{"compound": "amorphous In-Ga-Zn oxide (In:Ga:Zn = 1:1:2)", "system": "Ga atom (with a share of the trapped electrons; neighbours O at 1.86, 1.87 and 1.95 Å; nearest metal In at 2.58 Å; 2.98 Å from the defect) at interstitial H (charge -1; as a hydroxyl; nearest metals Zn at 2.5 Å, Ga at 2.5 Å, Zn at 2.6 Å, Ga at 2.7 Å and Zn at 2.8 Å)", "method": "LAK on r²SCAN geometries", "remark": "such values missed their lab check; a learned potential made the glass; metals trap two of the electrons, and in HSE06 such forms are almost never as stable as charge +1; includes a lasting rearrangement of the glass", "C_Q(⁷¹Ga) [MHz]": 19.7, "EFG asymmetry parameter η": 0.59}
{"compound": "homogeneous gas reaction Si(CH3)4 + SiHCl → CH3SiHClSi(CH3)2CH3 (bond insertion)", "method": "ωB97M-V//ωB97X-D3(BJ)", "κ_Eck at 100 °C for the highest-lying TS": 1.1, "κ_Eck at 200 °C for the highest-lying TS": 1, "κ_Eck at 300 °C for the highest-lying TS": 1, "κ_Eck at 400 °C for the highest-lying TS": 1}
{"compound": "free-standing ZrO2 slab (parent phase: polar orthorhombic Pca21, orientation: (101), cation layers: 7)", "system": "polar axis [001], no adsorbates", "method": "r²SCAN+rVV10", "remark": "not checked against measurements; includes the effect of the field from its faces' net charge; it may have no barrier to the lower form; only metastable", "energy relative to the most stable structure found for this film [meV per cation]": 28}
{"compound": "interstitial hydrogen near the SiO2/Si(111) heterointerface", "system": "5.2 Å inside a-SiO2 from interface 1, H coordination number 1 (q = +1) and 1 (q = -1)", "method": "TASK", "remark": "one site in one model; shallow levels aren't counted; its rebonding leaves an atom further out short of a bond; the defect moves or rebonds away from this site", "q(EF = E_VBM), Si [e]": 0.00, "charge state of lowest formation energy at the Si conduction band minimum [e]": -1}
{"compound": "Si(100)-2×1 saturated with one NH2 and one H per dimer (NH2 groups aligned on one side of the row)", "system": "loss peak (mostly the antisymmetric N-H stretch of NH2 bonded to Si) in the infrared difference spectrum (after less before, reacting groups only, field normal to the surface, 20 cm-1 line width) of the step N-H* + HfCl4 → N-HfCl3* + HCl, computational cell 1.2 nm² in area", "method": "r²SCAN+rVV10", "remark": "not checked against measurements; the product may have lower forms", "IR band strength lost per cell, taken as that of one line with the same peak amplitude [km/mol]": 2.7}
{"compound": "calcium and tin co-doped zinc blende GaN, 12.5 at.% Ca and 12.5 at.% Sn on the cation sublattice", "system": "cell and ions relaxed to zero stress, single Ga36Ca6Sn6N48 SQS cell", "method": "LDA", "remark": "not checked against measurements", "a lattice parameter [Å]": 4.597}
{"compound": "monoclinic hafnia", "system": "vacant Hf site paired with the H interstitial, net spin moment: 1 μB for charge -2, 0 μB for charge -3", "method": "r²SCAN", "remark": "one charge is never the lowest (negative U); from an extrapolated curve; such barriers missed their lab check, and real ones can be far lower", "electron capture barrier from Marcus theory (initial charge state -2) [eV]": 1.28}
{"compound": "NH2/NH-terminated β-Si3N4(0001) (6.0 and 6.0 nm⁻², respectively)", "system": "reaction Si-N-H* + Si2Cl6 → Si-N-Si(SiCl3)Cl2* + HCl (next cycle's ligand exchange; following N-H* + SiCl4 → N-SiCl3* + HCl and then N-SiCl3* + NH3 → N-SiCl2(NH2)* + HCl and then N-SiCl2(NH2)* + NH3 → N-SiCl(NH2)2* + HCl and then N-SiCl(NH2)2* + NH3 → N-Si(NH2)3* + HCl; the grafted Si is bonded to one NH of the surface; SiCl3 = trichlorosilyl), simulation box cross-sectional area: 1.50 nm2", "method": "rev-vdW-DF2//r²SCAN+rVV10", "remark": "r2SCAN+rVV10 missed its lab check on barriers", "transition-state energy above the adsorbed reactants [eV]": 0.36, "energy of the activated complex with the isolated reactants taken as zero [eV]": -0.62, "ΔE‡_rev (adsorbed products → TS) [eV]": 0.09, "overall energy barrier including desorption (largest rise from any state to a subsequent one) [eV]": 0.68}
{"compound": "oxygen vacancy with incorporated nitrogen near the interface between amorphous HfO2 and the amorphous In2O3 beneath it", "system": "a-In2O3 side of interface 1, d = 2.4 Å", "method": "HSE06", "remark": "one site in one model; shallow levels aren't counted; includes a wider rearrangement of the stack; a more oxidized form may be more stable", "stable charge state at the VBM of amorphous In2O3 [e]": 5}
{"compound": "bare GaN(10-10)", "system": "ordered monolayer of the phosphonic acid C18H39O3P (R-PO(OH)2 → RPO3H* + H*, R = octadecyl, H* on a surface anion), 2.43 molecules per nm², 2 per cell", "method": "rev-vdW-DF2", "remark": "this kind of calculation missed its lab check; such changes were mostly too negative; protons moved, so the layer isn't quite the equation's product", "Φ_coated − Φ_uncoated (step in E_vac at zero band bending) [eV]": 0.68}
{"compound": "Si0.5Ge0.5(100)-(2×1):Cl (one Cl per dimer atom)", "system": "etch step (*Ge)GeCl3 + H(g) → *Ge• + GeHCl3(g) (H• breaking the last Ge-Ge back bond; once the site has reacted with 2 Cl2), at a site with one Ge that starts bonded to Cl at 2.17, Cl at 2.17, Cl at 2.19 and Ge at 2.57 Å, whose 2.57 Å bond breaks, 1.22 nm² cell", "method": "r²SCAN+rVV10", "remark": "includes the strain of a crowded layer; one random arrangement of the alloy", "dipole change Δμ per cell along the outward surface normal (TS minus starting surface) [e Å]": 0.11, "q_Hirshfeld(reacting H, TS) [e]": 0.01}
{"compound": "α-cristobalite SiO2(101) with 4.9 OCH3 per nm²", "system": "etch step (*O)3Si(OCH3) + HCl(g) → (*O)2SiCl(OCH3) + *OH (HCl breaking the Si-O back bond), simulation box with 1.63 nm² in-plane area", "method": "HSE06-D3(BJ)//r²SCAN+rVV10 with a CCSD(T) cluster correction", "remark": "not checked against measurements", "reactant adsorption energy (negative if bound) [eV]": -0.31, "reaction energy from separated reactants to product [eV]": 1.25}
{"compound": "one-layer-thick 2D MoS2", "system": "one impact of a neutral 25 eV F atom, incident along the normal, aimed at a point 0.1 Å from the highest Mo atom, on a line that passes 1.77 Å from S at the top and 1.80 Å from S at the top, slab at 0 K", "method": "r²SCAN molecular dynamics", "remark": "not checked against measurements; one trajectory, not a mean", "kinetic energy of the scattered F [eV]": 6.64, "final-to-initial energy ratio of scattered F [%]": 26.6, "θ_out of reflected F w.r.t. the surface normal [deg]": 18, "θ_scat of reflected F (measured from the incident direction) [deg]": 162}
{"compound": "HZO", "space_group": "Pc, No. 7", "system": "Co incorporated on the Hf sublattice, polar orthorhombic phase, Hf and Zr in alternate (001) planes, charge -3, spin 1, about C1 symmetry, nucleus: O with 2 Zr at 1.97 to 2.04 Å, 1 Co at 2.02 Å and 1 Hf at 2.88 Å, 2.02 Å from the atom with the most spin", "method": "r²SCAN on HSE06 geometries", "remark": "the sign means little, as η is near 1", "¹⁷O quadrupole coupling constant [MHz]": -1.71}
{"compound": "reaction Ti(CH3CH(CH3)O)* → Ti(CH3CH(CH2)O)* + H* on Si/Ti-terminated Ti5Si3(0001)", "method": "r²SCAN+rVV10//rev-vdW-DF2", "remark": "this method puts whole depositions too far uphill; run without spin, with rev-vdW-DF2's change with spin added; the program warned about an electronic state", "ΔEr (each adsorbed species calculated separately) [eV]": -1.61}
{"compound": "regular Si–O bond, near-interface, SiO2 on Si0.5Ge0.5(001), strained to Si", "system": "0.6 Å into the Si0.5Ge0.5 from interface 1, total charge 0, reaction: Si-O + NH3 → Si-NH2 + H-O", "method": "RPBE", "remark": "one path at one site in one model; the bonds that change differ from those named; more than one step, with one saddle converged; not checked against measurements", "forward energy barrier [eV]": 1.70, "ETS − EFS [eV]": 0.19}